Computed values

Q: What does LDA give for a (100) film of NbWSi$_4$ (~8 Å thick ({001} of the parent tetragonal lattice), outermost Si replaced by As)?
A: The work function is 5.0 eV.

Task: estimate the PBEsol result for the (11-20) surface of Al3P2As in P3m1 (3.9 Å film).
Answer: IP 5.9 eV